Within r2SCAN on HSE06 geometries, the Hf-Cu pair (Hf_{Si}–Cu_{i}) in low quartz (SiO2) (charge +2, spin 1/2, about C1 symmetry, nucleus: Cu with 4 O at 1.89 to 2.24 Å, part of the defect and with the most spin) (remark: transition-metal guests' couplings missed their lab check; the orbital term is left out, and may be large) is found to have an axial ⁶³Cu hyperfine coupling b (A∥ = a + 2b) of 246 MHz.

Within PBEsol on HSE06 geometries, a Cu substitutional (Cu_{Ge}) in Ge (at the measured lattice, charge -1, spin 1, about C3v symmetry, nucleus: Cu with 4 Ge at 2.31 to 2.35 Å, part of the defect and with the most spin) (remark: transition-metal guests' couplings missed their lab check; the ground state is unsure; probably depends on the cell's size; sensitive to the k-mesh; rough, as it's sensitive to the k-mesh; the orbital term is left out, and may be large) is found to have an axial ⁶³Cu hyperfine coupling b (A∥ = a + 2b) of -18.3 MHz.